Computed values

compound, space group, functional, result
LaWBO6, P21, r2SCAN meta-GGA, n-type DOS effective mass 4.6 m_e; effective conduction band density of states (300 K) 2.5e+20 cm^-3; energy separation to the next conduction band 0.01 eV; hole effective mass 3.6 m_e; DOS effective mass m*_DOS (holes) 6.3 m_e; effective density of states in the valence band at 300 K 4e+20 cm^-3
Rb3KCaCl6, R-3c, r2SCAN+rVV10, n-type DOS effective mass 0.45 m_e; effective conduction band density of states (300 K) 7.5e+18 cm^-3; energy separation to the next conduction band 0.98 eV; hole effective mass 18 m_e; DOS effective mass m*_DOS (holes) 20 m_e; effective density of states in the valence band at 300 K 2.3e+21 cm^-3
CaAl2O4, P63, r2SCAN meta-GGA, n-type DOS effective mass 0.45 m_e; effective conduction band density of states (300 K) 7.5e+18 cm^-3; energy separation to the next conduction band 1.95 eV; hole effective mass 3.8 m_e; DOS effective mass m*_DOS (holes) 3.7 m_e; effective density of states in the valence band at 300 K 1.8e+20 cm^-3
BaCu(TeO3)2, C2/c, r2SCAN meta-GGA, n-type DOS effective mass 21 m_e; effective conduction band density of states (300 K) 2.4e+21 cm^-3; separation between the lowest conduction band and the next one of the same spin 0.01 eV; DOS effective mass m*_DOS (holes) 16 m_e; effective density of states in the valence band at 300 K 1.6e+21 cm^-3; VB1–VB2 splitting in the spin channel of the VBM 0.00 eV
CsInCl4, I41/a, r2SCAN+rVV10, n-type DOS effective mass 0.65 m_e; effective conduction band density of states (300 K) 1.3e+19 cm^-3; energy separation to the next conduction band 0.80 eV; hole effective mass 13 m_e; DOS effective mass m*_DOS (holes) 15 m_e; effective density of states in the valence band at 300 K 1.4e+21 cm^-3
LuCoO3 perovskite, Pnma, r2SCAN+U, n-type DOS effective mass 3.8 m_e; effective conduction band density of states (300 K) 1.8e+20 cm^-3; energy separation to the next conduction band 0.00 eV; hole effective mass 6.2 m_e; DOS effective mass m*_DOS (holes) 17 m_e; effective density of states in the valence band at 300 K 1.7e+21 cm^-3
C26H22CuN8O12, P-1, r2SCAN+rVV10, n-type DOS effective mass 14 m_e; effective conduction band density of states (300 K) 1.3e+21 cm^-3; separation between the lowest conduction band and the next one of the same spin 1.13 eV; absolute energy difference between the majority- and minority-spin conduction band edges 1.13 eV; hole effective mass 30 m_e; DOS effective mass m*_DOS (holes) 8.0 m_e
Pb3VBr8, R-3m, r2SCAN+U+rVV10, n-type DOS effective mass 1.4 m_e; effective conduction band density of states (300 K) 4.3e+19 cm^-3; separation between the lowest conduction band and the next one of the same spin 0.27 eV; hole effective mass 2.9 m_e; DOS effective mass m*_DOS (holes) 3.6 m_e; effective density of states in the valence band at 300 K 1.7e+20 cm^-3
CaCuAsO4, Imma, r2SCAN meta-GGA, n-type DOS effective mass 0.81 m_e; effective conduction band density of states (300 K) 1.8e+19 cm^-3; energy separation to the next conduction band 0.68 eV; hole effective mass 1.4 m_e; DOS effective mass m*_DOS (holes) 2.0 m_e; effective density of states in the valence band at 300 K 7.1e+19 cm^-3
Na2GaAlSe4, I-4, r2SCAN+rVV10, n-type DOS effective mass 0.25 m_e; effective conduction band density of states (300 K) 3.1e+18 cm^-3; energy separation to the next conduction band 1.03 eV; hole effective mass 0.72 m_e; DOS effective mass m*_DOS (holes) 0.75 m_e; effective density of states in the valence band at 300 K 1.6e+19 cm^-3
Rb2TcCl4F2, C2/m, r2SCAN+rVV10, n-type DOS effective mass 20 m_e; effective conduction band density of states (300 K) 2.3e+21 cm^-3; separation between the lowest conduction band and the next one of the same spin 0.46 eV; hole effective mass 6.3 m_e; DOS effective mass m*_DOS (holes) 9.5 m_e; effective density of states in the valence band at 300 K 7.4e+20 cm^-3
RbAgSbCl6, P312, r2SCAN+rVV10, n-type DOS effective mass 10 m_e; effective conduction band density of states (300 K) 8.5e+20 cm^-3; separation between the lowest conduction band and the next one of the same spin 3.41 eV; DOS effective mass m*_DOS (holes) 23 m_e; effective density of states in the valence band at 300 K 2.8e+21 cm^-3; VB1–VB2 splitting in the spin channel of the VBM 0.25 eV
NH4ZnBP2O8, P-1, r2SCAN meta-GGA, n-type DOS effective mass 0.57 m_e; effective conduction band density of states (300 K) 1.1e+19 cm^-3; energy separation to the next conduction band 2.10 eV; hole effective mass 13 m_e; DOS effective mass m*_DOS (holes) 9.5 m_e; effective density of states in the valence band at 300 K 7.4e+20 cm^-3
Ag2MnCl4, I-42m, r2SCAN+U+rVV10, n-type DOS effective mass 0.40 m_e; effective conduction band density of states (300 K) 6.5e+18 cm^-3; separation between the lowest conduction band and the next one of the same spin 1.45 eV; hole effective mass 3.6 m_e; DOS effective mass m*_DOS (holes) 4.9 m_e; effective density of states in the valence band at 300 K 2.7e+20 cm^-3
MgZnTi2O6, C2/c, r2SCAN meta-GGA, n-type DOS effective mass 6.8 m_e; effective conduction band density of states (300 K) 4.5e+20 cm^-3; energy separation to the next conduction band 0.04 eV; hole effective mass 4.0 m_e; DOS effective mass m*_DOS (holes) 5.9 m_e; effective density of states in the valence band at 300 K 3.6e+20 cm^-3
Nb2CoIrSn2, Pm, r2SCAN meta-GGA, n-type DOS effective mass 0.70 m_e; effective conduction band density of states (300 K) 1.5e+19 cm^-3; energy separation to the next conduction band 0.00 eV; hole effective mass 1.2 m_e; DOS effective mass m*_DOS (holes) 2.4 m_e; effective density of states in the valence band at 300 K 9.5e+19 cm^-3
Ag2HgSiTeS3, Cm, r2SCAN+rVV10, n-type DOS effective mass 0.20 m_e; effective conduction band density of states (300 K) 2.2e+18 cm^-3; energy separation to the next conduction band 1.51 eV; hole effective mass 0.80 m_e; DOS effective mass m*_DOS (holes) 1.6 m_e; effective density of states in the valence band at 300 K 4.9e+19 cm^-3
LuInO3, P63cm, r2SCAN meta-GGA, n-type DOS effective mass 0.35 m_e; effective conduction band density of states (300 K) 5.3e+18 cm^-3; energy separation to the next conduction band 1.02 eV; hole effective mass 2.8 m_e; DOS effective mass m*_DOS (holes) 8.7 m_e; effective density of states in the valence band at 300 K 6.5e+20 cm^-3
KGa(SeO3)2, Pnma, r2SCAN meta-GGA, n-type DOS effective mass 0.51 m_e; effective conduction band density of states (300 K) 9.1e+18 cm^-3; energy separation to the next conduction band 0.41 eV; hole effective mass 3.5 m_e; DOS effective mass m*_DOS (holes) 4.0 m_e; effective density of states in the valence band at 300 K 2e+20 cm^-3
Mn4Ta2O9, P-3c1, r2SCAN+U, n-type DOS effective mass 1.1 m_e; effective conduction band density of states (300 K) 2.9e+19 cm^-3; separation between the lowest conduction band and the next one of the same spin 0.16 eV; hole effective mass 7.2 m_e; DOS effective mass m*_DOS (holes) 9.5 m_e; effective density of states in the valence band at 300 K 7.3e+20 cm^-3
C10H16N4O2, P-1, r2SCAN+rVV10, n-type DOS effective mass 14 m_e; effective conduction band density of states (300 K) 1.3e+21 cm^-3; energy separation to the next conduction band 0.04 eV; hole effective mass 14 m_e; DOS effective mass m*_DOS (holes) 11 m_e; effective density of states in the valence band at 300 K 9.2e+20 cm^-3
TlMn(BO3)2, P-1, r2SCAN+U, n-type DOS effective mass 6.3 m_e; effective conduction band density of states (300 K) 4e+20 cm^-3; separation between the lowest conduction band and the next one of the same spin 0.79 eV; hole effective mass 4.1 m_e; DOS effective mass m*_DOS (holes) 5.7 m_e; effective density of states in the valence band at 300 K 3.4e+20 cm^-3
RbNaSiS3, P-1, r2SCAN+rVV10, n-type DOS effective mass 2.5 m_e; effective conduction band density of states (300 K) 9.7e+19 cm^-3; energy separation to the next conduction band 0.67 eV; hole effective mass 6.6 m_e; DOS effective mass m*_DOS (holes) 6.9 m_e; effective density of states in the valence band at 300 K 4.5e+20 cm^-3
Ca3Si2P4, P21/c, r2SCAN meta-GGA, n-type DOS effective mass 1.5 m_e; effective conduction band density of states (300 K) 4.4e+19 cm^-3; energy separation to the next conduction band 0.00 eV; hole effective mass 0.75 m_e; DOS effective mass m*_DOS (holes) 0.83 m_e; effective density of states in the valence band at 300 K 1.9e+19 cm^-3
C2H6KO10P2V2, P-1, r2SCAN+U+rVV10, n-type DOS effective mass 10 m_e; effective conduction band density of states (300 K) 8e+20 cm^-3; separation between the lowest conduction band and the next one of the same spin 0.02 eV; absolute energy difference between the majority- and minority-spin conduction band edges 0.10 eV; hole effective mass 47 m_e; DOS effective mass m*_DOS (holes) 11 m_e
YOF, Pnma, r2SCAN meta-GGA, n-type DOS effective mass 0.57 m_e; effective conduction band density of states (300 K) 1.1e+19 cm^-3; energy separation to the next conduction band 0.45 eV; hole effective mass 2.3 m_e; DOS effective mass m*_DOS (holes) 4.3 m_e; effective density of states in the valence band at 300 K 2.2e+20 cm^-3
C12H16CaK2N12O16, C2/m, r2SCAN+rVV10, n-type DOS effective mass 4.8 m_e; effective conduction band density of states (300 K) 2.6e+20 cm^-3; energy separation to the next conduction band 0.02 eV; hole effective mass 18 m_e; DOS effective mass m*_DOS (holes) 16 m_e; effective density of states in the valence band at 300 K 1.6e+21 cm^-3
Rb3Mn2Cl2F5, I4/mmm, r2SCAN+U, n-type DOS effective mass 0.48 m_e; effective conduction band density of states (300 K) 8.3e+18 cm^-3; separation between the lowest conduction band and the next one of the same spin 0.72 eV; hole effective mass 15 m_e; DOS effective mass m*_DOS (holes) 14 m_e; effective density of states in the valence band at 300 K 1.3e+21 cm^-3
LuBiV2O8, I-4m2, r2SCAN meta-GGA, n-type DOS effective mass 1.7 m_e; effective conduction band density of states (300 K) 5.4e+19 cm^-3; energy separation to the next conduction band 0.47 eV; hole effective mass 1.4 m_e; DOS effective mass m*_DOS (holes) 2.2 m_e; effective density of states in the valence band at 300 K 8.2e+19 cm^-3
Fr4KCl5, Immm, r2SCAN+rVV10, n-type DOS effective mass 0.37 m_e; effective conduction band density of states (300 K) 5.7e+18 cm^-3; energy separation to the next conduction band 0.88 eV; hole effective mass 6.5 m_e; DOS effective mass m*_DOS (holes) 17 m_e; effective density of states in the valence band at 300 K 1.7e+21 cm^-3
Ba2Cu2CoO2S2, I4/mmm, r2SCAN meta-GGA, n-type DOS effective mass 2.9 m_e; effective conduction band density of states (300 K) 1.3e+20 cm^-3; separation between the lowest conduction band and the next one of the same spin 0.19 eV; hole effective mass 1.5 m_e; DOS effective mass m*_DOS (holes) 2.2 m_e; effective density of states in the valence band at 300 K 8.1e+19 cm^-3
NaEuMo2O8, I-4, r2SCAN meta-GGA, n-type DOS effective mass 20 m_e; effective conduction band density of states (300 K) 2.3e+21 cm^-3; separation between the lowest conduction band and the next one of the same spin 3.04 eV; absolute energy difference between the majority- and minority-spin conduction band edges 3.13 eV; hole effective mass 4.0 m_e; DOS effective mass m*_DOS (holes) 3.6 m_e